* Y2Ag2Sn3 (Cmcm, no. 63): r²SCAN unscreened plasma frequency 2.69 eV, RMS Fermi velocity 5.06 ×10⁵ m/s, figure of merit ρ_0λ 37.2 ×10⁻¹⁶ Ω m², lowest Drude plasma frequency 1.69 eV, ħω_p (max) 3.09 eV, resistivity–mean free path product along the best axis 29.3 ×10⁻¹⁶ Ω m²
* ScPdAgIn (F-43m, no. 216): r²SCAN unscreened plasma frequency 4.99 eV, RMS Fermi velocity 5.78 ×10⁵ m/s, figure of merit ρ_0λ 11.9 ×10⁻¹⁶ Ω m²
* HfNi4Ga (F-43m, no. 216): r²SCAN unscreened plasma frequency 3.17 eV, RMS Fermi velocity 2.95 ×10⁵ m/s, figure of merit ρ_0λ 15.6 ×10⁻¹⁶ Ω m²
* Ba3In2Al3 (P63/mmc): r²SCAN unscreened plasma frequency 2.34 eV, RMS Fermi velocity 3.75 ×10⁵ m/s, figure of merit ρ_0λ 37.0 ×10⁻¹⁶ Ω m², lowest Drude plasma frequency 2.17 eV, ħω_p (max) 2.65 eV, resistivity–mean free path product along the best axis 29.0 ×10⁻¹⁶ Ω m²
* BaZn3As3 (Pm-3n, no. 223): r²SCAN unscreened plasma frequency 3.57 eV, RMS Fermi velocity 9.06 ×10⁵ m/s, figure of merit ρ_0λ 35.1 ×10⁻¹⁶ Ω m²
* Ca2RhAs2 (C2/m, no. 12): r²SCAN unscreened plasma frequency 2.27 eV, RMS Fermi velocity 3.36 ×10⁵ m/s, figure of merit ρ_0λ 35.4 ×10⁻¹⁶ Ω m², lowest Drude plasma frequency 1.44 eV, ħω_p (max) 2.72 eV, resistivity–mean free path product along the best axis 26.0 ×10⁻¹⁶ Ω m²
* Nb4ZnB (P4/mcc, no. 124): r²SCAN unscreened plasma frequency 3.36 eV, RMS Fermi velocity 3.03 ×10⁵ m/s, figure of merit ρ_0λ 14.7 ×10⁻¹⁶ Ω m², lowest Drude plasma frequency 3.12 eV, ħω_p (max) 3.80 eV, resistivity–mean free path product along the best axis 11.6 ×10⁻¹⁶ Ω m²
* AuRhTe4 (C2/m, no. 12): r²SCAN+rVV10 unscreened plasma frequency 3.88 eV, RMS Fermi velocity 6.69 ×10⁵ m/s, figure of merit ρ_0λ 23.9 ×10⁻¹⁶ Ω m², lowest Drude plasma frequency 2.20 eV, ħω_p (max) 4.62 eV, resistivity–mean free path product along the best axis 17.3 ×10⁻¹⁶ Ω m²
* BaIr2GaB (I4mm, no. 107): r²SCAN unscreened plasma frequency 1.68 eV, RMS Fermi velocity 3.93 ×10⁵ m/s, figure of merit ρ_0λ 74.1 ×10⁻¹⁶ Ω m², lowest Drude plasma frequency 1.34 eV, ħω_p (max) 1.82 eV, resistivity–mean free path product along the best axis 65.5 ×10⁻¹⁶ Ω m²
* TbMnB4 (Pbam, no. 55): r²SCAN unscreened plasma frequency 1.68 eV, RMS Fermi velocity 2.05 ×10⁵ m/s, figure of merit ρ_0λ 39.1 ×10⁻¹⁶ Ω m², lowest Drude plasma frequency 1.36 eV, ħω_p (max) 1.88 eV, resistivity–mean free path product along the best axis 32.7 ×10⁻¹⁶ Ω m²
* Ca2BiAs2 (P4/mbm, no. 127): r²SCAN+rVV10 unscreened plasma frequency 3.14 eV, RMS Fermi velocity 6.16 ×10⁵ m/s, figure of merit ρ_0λ 36.6 ×10⁻¹⁶ Ω m², lowest Drude plasma frequency 2.00 eV, ħω_p (max) 4.64 eV, resistivity–mean free path product along the best axis 21.7 ×10⁻¹⁶ Ω m²
* Sr2PtGe2 (C2/m, no. 12): r²SCAN unscreened plasma frequency 2.59 eV, RMS Fermi velocity 4.24 ×10⁵ m/s, figure of merit ρ_0λ 33.4 ×10⁻¹⁶ Ω m², lowest Drude plasma frequency 1.03 eV, ħω_p (max) 3.79 eV, resistivity–mean free path product along the best axis 16.7 ×10⁻¹⁶ Ω m²